First-principles data

1. HfTi4N4 (I4/m), neutral Ti interstitial, 36-atom cell, from the pure elements: r²SCAN+SOC (remark: doubtful: it includes the strain energy of another functional's geometry) ΔE_f 6.92 eV
2. La2NiCdSb4 (P-4m2), neutral Ni-on-Sb antisite (site 2 of 3), 32-atom cell, from the pure elements: MACE-MPA-0 (machine-learned potential) ΔE_f 1.38 eV
3. AuCu2InS4 (I-42m), neutral Au vacancy, 32-atom cell, from the pure elements: mBEEF (remark: doubtful: it includes the strain energy of another functional's geometry) ΔE_f 0.89 eV
4. Cs3SO4F (P-43m), neutral H interstitial, 36-atom cell, from the pure elements: optPBE-vdW (remark: doubtful: it includes the strain energy of another functional's geometry) ΔE_f 2.64 eV
5. Cu6 In1 Zn6 (C2/m), neutral In-on-Cu antisite (site 2 of 2), 26-atom supercell, elemental reference states: DFT-LDA (remark: doubtful: it includes the strain energy of another functional's geometry) ΔE_f 1.13 eV
6. Cu6 Ge2 Y1 (P4/mmm), neutral H interstitial, 36-atom supercell, elemental reference states: rMS-RPBEl (remark: doubtful: it includes the strain energy of another functional's geometry) ΔE_f 0.40 eV
7. Rh1 Sn1 Zr6 (Pm-3), neutral Zr-on-Sn antisite, 32-atom supercell, elemental reference states: PET-OMat-S (machine-learned potential) ΔE_f 1.88 eV
8. TaMo4Si3 (C2/c), neutral Ta vacancy, 32-atom cell, from the pure elements: r²SCAN+SOC (remark: doubtful: it includes the strain energy of another functional's geometry) ΔE_f 1.45 eV
9. Cr1 N5 Ti2 Zr2 (R3m), neutral Zr-on-Cr antisite, 40-atom supercell, elemental reference states: PET-OMat-S (machine-learned potential) ΔE_f -2.13 eV
10. Hg1 S2 Te1 Zn2 (P3m1), neutral S-on-Te antisite, 24-atom supercell, elemental reference states: r²SCAN+D3(BJ)-ATM ΔE_f -0.96 eV
11. RbH4VO2F4 (C2/c), neutral H interstitial, 24-atom cell, from the pure elements: WC (remark: doubtful: it includes the strain energy of another functional's geometry) ΔE_f 1.37 eV
12. Al1 Ba2 Te4 (P2_1/m), neutral Al vacancy, 28-atom supercell, elemental reference states: HSE06 hybrid DFT (remark: doubtful: it includes the strain energy of another functional's geometry) ΔE_f 4.20 eV
13. As6 Ga1 In6 N1 (P1), neutral As-on-In antisite (site 3 of 6), 42-atom supercell, elemental reference states: r2SCAN meta-GGA (remark: doubtful: it includes the strain energy of another functional's geometry) ΔE_f 1.93 eV
14. TaNiSi (Pnma), neutral Ni-on-Ta antisite, 24-atom cell, from the pure elements: HSE06 hybrid DFT (remark: doubtful: it includes the strain energy of another functional's geometry) ΔE_f 1.57 eV
15. Al3 Ca2 Mg1 Zn4 (P-4m2), neutral Ca-on-Al antisite (5-fold site), 30-atom supercell, elemental reference states: HSE06 hybrid DFT (remark: doubtful: it includes the strain energy of another functional's geometry) ΔE_f 1.56 eV
16. ordered Cs0.5Rb0.5Te0.5Se0.5 (P3m1), neutral Se vacancy, 36-atom supercell, elemental reference states: r2SCAN meta-GGA (remark: doubtful: it includes the strain energy of another functional's geometry) ΔE_f 0.76 eV